DFT results

| Crystal | Symmetry | Theory | Remark | net spin moment [μB per atom] |
|---|---|---|---|---|
| BaSi3 | P63/mmc, #194 | r²SCAN+rVV10 | - | 0.00 |
| Pt5ZnAs | P4/mmm, #123 | r²SCAN | - | 0.00 |
| LiSH | Cc, #9 | r²SCAN | - | 0.00 |
| Ca2PbSb2 | P-3m1, #164 | r²SCAN | - | 0.00 |
| CrSeI | Pmma, #51 | r²SCAN | - | 0.00 |
| MgAl2Te3Se | R3m, #160 | r²SCAN+rVV10 | - | 0.00 |
| ordered Ta0.5Nb0.5SeCl | Pmn21, #31 | r²SCAN | - | 0.00 |
| Na5AgTe3 | P3m1, #156 | GGA-PBEsol | - | 0.00 |
| Cs2CdBr4 | P21/m, #11 | r²SCAN+rVV10 | - | 0.00 |
| CaNbO3 | Imma, #74 | r²SCAN | the magnetic order is undecided | 0.03 |
| LiNiF2 | C2/m, #12 | r²SCAN+U | - | 0.00 |
| KF3 | R-3m, #166 | r²SCAN | - | 0.00 |
| TlAl3(BO3)4 | R32, #155 | r²SCAN | - | 0.00 |
| SrCu2Si2 | I4/mmm, #139 | r²SCAN | - | 0.00 |
| BaCO3 | P6322, #182 | r²SCAN | - | 0.00 |
| HfGeTe4 | C2/m, #12 | r²SCAN+rVV10 | - | 0.00 |
| Zr2NCl2 | P-3m1 | r²SCAN | - | 0.00 |
| ordered PbMg0.5Zn0.5Te2 | P3m1, #156 | r²SCAN+rVV10 | - | 0.00 |
| In2O2(CO3) | Cmcm, #63 | HSE | - | 0.00 |
| Rb4CdP2 | R-3m | r²SCAN+rVV10 | - | 0.00 |
| PaO(IO4) | P212121 | r²SCAN | - | 0.00 |
| ZrBr4 | P2/c, #13 | r²SCAN+rVV10 | - | 0.00 |
| RbMgH3 | Pm-3m, #221 | r²SCAN | - | 0.00 |
| LaCu5P3 | Cmcm, #63 | r²SCAN | - | 0.00 |